We ran r²SCAN molecular dynamics on one impact of a neutral 4 eV Xe atom on bare (111) face of Pt (incident at 45° from the normal, on a line that passes 0.94 Å from Pt at the top and 1.90 Å from Pt at the top, slab at 0 K, depths below the host's highest atom, negative above it) (remark: the total energy wasn't well conserved; one trajectory, not a mean) and found that its potential energy change at 1.3 fs is -0.07 eV, its potential energy change at 27.2 fs is -0.10 eV, its potential energy change at 53.6 fs is -0.13 eV, its potential energy change at 80.1 fs is -0.05 eV, its potential energy change at 107.3 fs is 0.55 eV and its potential energy change at 125.1 fs is 1.14 eV. When substitutional N on a threefold-coordinated Si site with three C neighbors near the 4H-SiC/SiO<sub>2</sub> interface (polar faces) (0.8 Å into the 4H-SiC from interface 1, the Si face, (0001), of 4H-SiC against SiO2) is calculated with HSE06 hybrid DFT (remark: one site in one model; this method missed its lab check), the isotropic hyperfine coupling constant A<sub>iso</sub> of the 14N nucleus with the most spin density, charge state +1 is 45.6 MHz. When an inhibitor layer of butylphosphonic acid (bound by BuPO3H2 + H* → PC4H10O3* + H2) on H-terminated Si(100)-(2×1), one H per surface dimer atom (1.18 nm² cell) is calculated with rev-vdW-DF2//r²SCAN+rVV10 (remark: r2SCAN+rVV10 missed its lab check on layers' densities and losses; this layer may not form), the saturation uptake per unit area, until sites run out or further molecules gain over 0.5 eV less than the first is 5.1 molecules per nm². We ran RPBE on Si_ad on Si-terminated TiSi(110) (FeB type) (top atoms shifted to the lowest form found in the cut's own cell) (remark: not checked against measurements; uses lower magnetic states in which it wasn't relaxed; this form of the face wouldn't be stable in equilibrium) and found that its E<sub>f</sub>,eff (300 °C, stoichiometric bulk reference) is 0.42 eV.